crystal	space group	system	functional	remark	result
sinoite (disilicon dinitride oxide)	-	silicon-site palladium	DD-RSH-CAM	a further charge may be stable	lowest stable charge -4 e
amorphous In-Ga-Zn oxide (In:Ga:Zn = 2:1:1)	-	O atom (bonded to 2 In and 1 Ga; 2.83 Å from the defect) at an O vacancy holding one H (charge +1; as H on metal; the missing O was bonded to 3 In and 1 Zn; nearest metals In at 1.9 Å, In at 2.5 Å, Zn at 2.6 Å, In at 2.7 Å and In at 3.3 Å)	LAK on r²SCAN geometries	such values missed their lab check; a learned potential made the glass; includes a lasting rearrangement of the glass	quadrupole coupling C_Q of ¹⁷O 3.46 MHz
V3Ga2N	P4132	r2SCAN structure	r²SCAN + Boltzmann transport with a constant mean free path	this method missed its lab check; a lower, magnetic state may exist; the mean Hall coefficient's sign depends on the scattering that is assumed; the bands' parts of the mean Hall coefficient nearly cancel, so unequal scattering could change even its sign	ordinary weak-field Hall coefficient at 295 K (negative if electron-like) 0.291 ×10⁻¹⁰ m³/C
In3AlAs4	P-43m	Sb on Al's site, an ordered alloy	r²SCAN+rVV10 with HSE06 band edges	spin-orbit coupling matters here, and is left out	transition level above valence band (+2/+1) 0.58 eV; transition level below conduction band (+2/+1) 0.45 eV; transition level above valence band (+1/0) 0.98 eV; transition level below conduction band (+1/0) 0.06 eV
gaseous Si(SiH3)	-	name: (silyl)silicon	ωB97X-D3(BJ)	-	zero-point energy 0.654 eV; lowest harmonic wavenumber 305 cm-1; highest harmonic wavenumber 2219 cm-1
bare Ru(0001)	-	surface Ru atom (bonded to 9 Ru, and to Br of the adsorbate; level with the adsorbate-free surface's top heavy atom; one of 4 alike) beside intact adsorbed TiBr4, coverage 0.99 per nm²	r²SCAN+rVV10	partly dissociated, with a bond stretched by over 18%	shortest bond length Ru-Ru 2.57 Å; longest bond length Ru-Ru 2.75 Å; bond length Ru-Br (to the adsorbate) 2.68 Å
formation of P(O)(OH)2(OBF(OH)) and Si(OH)4 from H3PO4 and Si(OH)3(OBF(OH)) in water	-	undissociated solutes at 1 mol L⁻¹ in pure water, no explicit solvent molecules	ωB97M-V/SMD//B3LYP-D4	checked against only a few measurements	Gibbs energy of reaction at 25 °C 7.8 kJ/mol; electronic energy of reaction 10.2 kJ/mol
amorphous indium zinc oxide (1:1 In:Zn) with one O replaced by N	-	on the oxygen site formerly bound to zinc at 1.95 and 2.08 Å and to indium at 2.07 and 2.14 Å	HSE06 (relaxed in HSE06)	a learned potential made the glass; not checked against measurements, and a related check on crystals missed; one site in one model	reaction energy of filling the O vacancy (negative if favourable) (from ½N2, charge 0 when empty and -1 when filled, Fermi level at the conduction band minimum) 0.70 eV; reaction energy of filling the O vacancy (negative if favourable) (from ½N2, charge +2 when empty and -1 when filled, Fermi level at the conduction band minimum) 0.52 eV
O-substitutional Sn in freestanding ML SnO	-	-	r²SCAN+rVV10	the same atoms are lower as another defect; depends on the cell's size; not checked against measurements	formation energy when neutral (from α-Sn and O2 gas) 5.90 eV; formation energy when neutral (Sn-rich) 3.27 eV; formation energy when neutral (O-rich) 8.53 eV
gas-phase reaction GeH3(NH2) → GeH2 + NH3	-	-	ωB97M(2)//PBE0-D3(BJ)	not checked against measurements	activation enthalpy at 298 K (one step) 244.9 kJ/mol
4H-carborundum	-	carbon-site oxygen adjacent to a fluorine interstitial, 4H polytype, charge 0, spin 1/2, on the quasi-cubic site of C, about Cs symmetry, nucleus: C with 4 Si at 1.87 to 1.89 Å, 4.46 Å from the atom with the most spin, mean of 2 alike	r²SCAN on HSE06 geometries	-	net spin on the atom (in its Voronoi cell) 0.014 electrons
[Co(C2H4NO2)(H2O)4]⁺(aq)	-	octahedral, quartet, ligand bound by 1 amine N and 1 carboxyl O; ligand, in any protonation state: glycinate	ωB97M-V/SMD//B3LYP-D4 with no outer waters	-	intrinsic atomic orbital charge on Co 1.41 e; intrinsic atomic orbital charge on the glycinate ligand -0.74 e; mean intrinsic atomic orbital charge per water ligand 0.08 e; intrinsic atomic orbital charge on the most positive H 0.434 e; spin population on Co 2.78